crystal, functional, remark, adsorption energy from the free atom (negative if bound) [eV]
single Mo adatom on Cu(111) with Al in a quarter of its top layer, GGA-PBEsol, the same calculation in r2SCAN+rVV10 missed its lab check on metal adatoms; the added element's arrangement is assumed, -3.083
lone Nb adatom on a coherently strained 2 ML Nb overlayer on W(110), r2SCAN+rVV10, this method missed its lab check on metal adatoms; functionals disagree on its spin; the added element's arrangement is assumed, -4.875
a single Cu adatom on one layer of pseudomorphic Ta on Mo(110), GGA-PBEsol, the same calculation in r2SCAN+rVV10 missed its lab check on metal adatoms; the added element's arrangement is assumed, -3.968
single N adatom on the Ru(0001) surface, RPBE, not checked against measurements, -5.905
one Mo adatom on 0.25 ML O/Rh(111), RPBE, "the same calculation in r2SCAN+rVV10 missed its lab check on metal adatoms; a lower site may have been missed; the adatom is metastable, as it's lower once it enters or rearranges the surface; the added element's arrangement is assumed", -3.265
single F atom adsorbed on the distorted bare (100) surface of cubic TaN, r2SCAN+rVV10, "not checked against measurements; the program warned about an electronic state; the slab's magnetism may be an artefact; a soft, vacancy-free slab, unlike the real crystal", -5.927